With r2SCAN+U, we obtain for orthorhombic PbMgMn$_2$F$_8$ in Cmmm, no. 65 a mean atoms-in-molecules (AIM) charge on Pb of 1.62 e, a mean atoms-in-molecules (AIM) charge on Mg of 1.80 e, a mean atoms-in-molecules (AIM) charge on Mn of 1.66 e and a mean atoms-in-molecules (AIM) charge on F of -0.84 e.
Calculations on orthorhombic Pr$_2$Zn$_5$Sn in Cmcm, no. 63 with r2SCAN yield a real relative permittivity (n² − k²) at 633 nm of -0.57 and an imaginary relative permittivity (2nk) at 633 nm of 18.
Calculations on tetragonal Sc$_5$Al$_3$ in P4/mmm, no. 123 with r2SCAN yield an incompressibility of 74 GPa.
Calculations on orthorhombic ordered ScOBr$_{0.5}$Cl$_{0.5}$ in Pmm2, no. 25 with r2SCAN+rVV10 shifted to the HSE06 gap yield a static refractive index n(0) of 1.90, an ion-clamped dielectric constant of 3.61, an index of refraction n for 589 nm light of 1.94, a birefringence in the long-wavelength limit of 0.136, a Δn at 589 nm of 0.152 and an Abbe value of 33.
Calculations on tetragonal ThRu$_4$B$_4$ in I4$_1$/acd, no. 142 with r2SCAN yield a σ$_{abs}$/V for a small spherical nanoparticle in water at λ = 400–700 nm of 10 μm²/μm³ and a σ$_{abs}$/V for a small spherical nanoparticle in water at λ = 700–1350 nm of 2.5 μm²/μm³.
With r2SCAN, we obtain for orthorhombic Lu$_7$Te in Cmcm, no. 63 a CIELAB lightness L* of 75, an a* of 2, a b* of 0.00 and a metric chroma C*$_{ab}$ of 2.
Calculations on tetragonal Ta$_2$FeRh$_9$ in P4/mmm, no. 123 with r2SCAN yield a number of electrons in occupied 5d states per Ta atom of 3.7, an occupied Ta 5d band centre relative to E$_F$ of -3.32 eV, a number of electrons in occupied 3d states per Fe atom of 6.4, an occupied Fe 3d band centre relative to E$_F$ of -3.71 eV, a number of electrons in occupied 4d states per Rh atom of 8.2 and an occupied Rh 4d band centre relative to E$_F$ of -2.96 eV.
With r2SCAN, we obtain for monoclinic AgBSe$_2$ in Cc, no. 9 an effective mass of holes at 3° to the a-axis of 0.50 mₑ, an effective hole mass along a direction tilted 3° from the normal to the a–b plane of 1.1 mₑ and a b-axis hole effective mass of 2.0 mₑ.
With r2SCAN, we obtain for Sc6Ga2CO in P4/mmm a mean atomic volume of 17.1 Å³/atom.
Calculations on tetragonal CrSnSeF$_2$ in P4/mmm, no. 123 with r2SCAN yield a number of electrons in occupied 4p states per Se atom of 4.6, an occupied Se 4p band centre relative to E$_F$ of -4.14 eV, a number of electrons in occupied 2p states per F atom of 5.7 and an occupied F 2p band centre relative to E$_F$ of -6.60 eV.
Calculations on monoclinic MnAg$_2$Au$_8$ in C2/m, no. 12 with r2SCAN yield an E$_{form}$ of -0.12 eV/atom.
Calculations on tetragonal SrLa$_2$SnN in P4/mmm, no. 123 with r2SCAN+rVV10 yield a size of the N NMR quadrupolar coupling C$_Q$ of 0.992 MHz and a highest NQR transition frequency for N of 0.744 MHz.